DFT results

[r²SCAN] orthorhombic Cs₄Cl₃Br [Cmmm], selenium incorporated on the chlorine sublattice (SeCl) (site 2 of 2), site fraction 1/12: net spin magnetic moment per cell = 1 μB, maximum local spin moment = 0.870 μB
[HLE16] Sc7GaN8 [C2/m], neutral Sc vacancy (site 4 of 4), 32-atom cell (remark: doubtful: the moment doesn't fit the electron count, so bands are partly filled on this k-mesh): net spin magnetic moment per cell = 2.844 μB, maximum local spin moment = 0.391 μB
[GGA-PBEsol] In2AlPAs2 [P3m1], Ge substituting for As (site 3 of 4), 1 in 16 (remark: doubtful: the moment doesn't fit the electron count, so bands are partly filled on this k-mesh): net spin magnetic moment per cell = 0.556 μB, maximum local spin moment = 0.092 μB
[MS0] monoclinic Ag₂MnF₅ [C2/c], magnesium incorporated on the silver sublattice (MgAg), site fraction 1/8: net spin magnetic moment per cell = 1 μB, maximum local spin moment = 4.610 μB
[GGA-PBEsol] rhombohedral Al₇P₂AsSb₄ [R3m], lead incorporated on the aluminum sublattice (PbAl) (site 3 of 7), site fraction 1/28 (remark: doubtful: the moment doesn't fit the electron count, so bands are partly filled on this k-mesh): net spin magnetic moment per cell = 0.549 μB, maximum local spin moment = 0.056 μB
[GGA-PBEsol] monoclinic CsNaPtAs₂ [C2/c], neutral arsenic vacancy defect (VAs), 30-atom supercell (remark: doubtful): net spin magnetic moment per cell = 0.299 μB, maximum local spin moment = 0.032 μB
[HSE] tetragonal lanthanum orthovanadate, indium incorporated on the vanadium sublattice (In_V), site fraction 1/6 (remark: doubtful): net spin magnetic moment per cell = 0.000 μB, maximum local spin moment = 0.078 μB
[r2SCAN-L] WMoS3Se [Pmc21], Sb substituting for S (site 3 of 3), 1 in 12 (remark: doubtful: the moment doesn't fit the electron count, so bands are partly filled on this k-mesh): net spin magnetic moment per cell = 0.880 μB, maximum local spin moment = 0.121 μB